Computed values

At the r²SCAN level, the (211) facet of Si15C12N4 [I-43m, No. 217] (remark: may be polar) shows a surface energy of 3.59 J/m2.

At the r²SCAN level, the (10-12) facet of Ti3AgSe6 [P-31m, No. 162] shows a surface energy of 0.35 J/m2.

At the r²SCAN level, the (102) facet of BiLa2O2 [Cmme, No. 67] shows a surface energy of 0.74 J/m2.

According to r²SCAN+rVV10, the (010) surface of RbAgTe [P-1] has a surface energy of 0.26 J/m2.

According to r²SCAN, the (0001) facet of barium zincate [P3121, No. 152] has a surface energy of 0.92 J/m2.

At the r²SCAN+rVV10 level, the (11-23) facet of Pt2BP7F24 [R3m, No. 160] shows a surface energy of 0.11 J/m2.

At the r²SCAN+rVV10 level, the (11-1) facet of In2Ag2SeS3 [C2, No. 5] shows a surface energy of 0.54 J/m2.

According to r²SCAN+rVV10, the (1-10) facet of Al5GaZn4Se12 [P1, No. 1] (remark: may be polar) has a surface energy of 0.67 J/m2.

At the r²SCAN+rVV10 level, the (120) surface of AgMg3Pd(PO4)3 [Imma] shows a surface energy of 1.08 J/m2.

At the r²SCAN level, the (14-1) surface of AcCu8In7O16 [P2/m] shows a surface energy of 0.74 J/m2.

At the r²SCAN level, the (010) facet of Ga3Cu2Hf2 [Cmcm, No. 63] shows a surface energy of 1.78 J/m2.

At the r²SCAN level, the (111) facet of GaNi2Mg [Fm-3m, No. 225] (spin-unpolarized) shows a surface energy of 1.60 J/m2.

According to r²SCAN+rVV10, the (10-1) facet of CaSr2O3 [C2/m, No. 12] has a surface energy of 0.79 J/m2.

According to r²SCAN, the (110) facet of Ir7Ti9N2 [Pm-3m, No. 221] has a surface energy of 2.41 J/m2.

According to r²SCAN, the (310) facet of AuK2As [Cmcm, No. 63] has a surface energy of 0.48 J/m2.

According to r²SCAN, the (0001) facet of Ag36Li12Po5Te2 [P-3, No. 147] has a surface energy of 0.16 J/m2.